crystal & symmetry & theory & result \\
\hline
Cs4Ac3BiS8 & R-3m & r2SCAN + spin-orbit coupling & r2SCAN E_g w/ SOC 2.45 eV \\
thiospinel CuIr2S4 & Fd-3m & DFT (r2SCAN) & average atomic basin volume of copper from Bader analysis 14.4 Å³; average atomic basin volume of iridium from Bader analysis 15.2 Å³; average atomic basin volume of sulfur from Bader analysis 18.7 Å³ \\
Mn2PtBr8 & C2/m & r2SCAN+U+rVV10 & electron effective mass along a direction 9° from [101] 15 m0; effective electron mass m*_e (⊥ to that direction) 12 m0 \\
Tl2BaThS4 & P2/m & r2SCAN+rVV10 & electron effective mass along a direction 5° from [101] 0.62 m0; effective electron mass in the b direction 0.88 m0; electron effective mass along a direction 4° from [10−1] 9.9 m0 \\